Calculated properties

Within MACE-MPA-0 (machine-learned potential), Zr4C2TeSe in P-6m2, #187 is found to have a shear modulus (Hill average) of 86.65 GPa, a Young's modulus (Hill average) of 218.0 GPa, an elastic constant C11 of 253.2 GPa, an elastic constant C12 of 83.86 GPa, an elastic constant C13 of 105.0 GPa and an elastic constant C33 of 260.5 GPa.
YBi5Sc2O12 in P1, #1 was studied in SevenNet-0 (machine-learned potential), where its shear modulus (Hill average) equals 32.34 GPa, its Young's modulus (Hill average) equals 85.85 GPa, its highest zone-centre vibration of the computed cell equals 558.2 cm⁻¹, its energy of mixing from Y3ScO6 and Bi3ScO6 in the R-3 structure equals 5.258 meV/atom, its Poisson's ratio (Hill average) equals 0.327 and its longitudinal speed of sound in a polycrystal equals 4.125 km/s.